[DFT-LDA] Sb₄TeSe₃Br₄ in P3m1: hole conductivity effective mass (directional harmonic mean) = 0.491 m0
[rVV10] C8H8BrNO2 in P21 (remark: doubtful): hole conductivity effective mass (directional harmonic mean) = 8.756 m0